a-HfO2 with an OH site density of 6.7 sites/nm², reaction O-H* + Hf(NEtMe)4 → O-Hf(NEtMe)3* + HNEtMe (Hf(NEtMe)4 = tetrakis(ethylmethylamido)hafnium), simulation cell cross-section 1.19 nm² | r2SCAN+rVV10 (remark: this method missed its lab check on barriers; one patch of a glass that a learned potential made) | TS energy relative to separated reactants -2.16 eV
TiN (100), bare, reaction [C5H7N2]* + Ru(tmm)(CO)3 → [C5H7N2]Ru(tmm)(CO)2* + CO (Ru(tmm)(CO)3 = tricarbonyl(trimethylenemethane)ruthenium) at a full inhibitor layer of 1,3-dimethylimidazol-2-ylidene (bound by IMe → C5H7N2* + ½ H2; 3.4 per nm²), less one molecule per cell,, simulation cell cross-section 1.78 nm² | r2SCAN+rVV10 (remark: not checked against measurements; from a constrained structure, not a true saddle) | TS energy relative to separated reactants 3.01 eV | activation barrier from the adsorbed state 3.84 eV